Calculated properties

α-cristobalite SiO2(101) with 4.9 single silanols per nm², surface O atom (bonded to Si, and to Hf of the adsorbate; 0.4 Å below the adsorbate-free surface's top heavy atom) beside the adsorbed product of the step Hf-O-H* + SiCl4 → Hf-O-SiCl3* + HCl (earlier: HfCl4 binds at O-H and loses Cl as HCl, then H2O replaces the grafted group's Cl with OH, releasing HCl (three times)), coverage 0.61 per nm² by r²SCAN on r²SCAN+rVV10 geometries (remark: the product may have lower forms) -> ground-state q_Bader(O) -1.44 e, final-state Bader charge of O, including the core-hole charge -0.82 e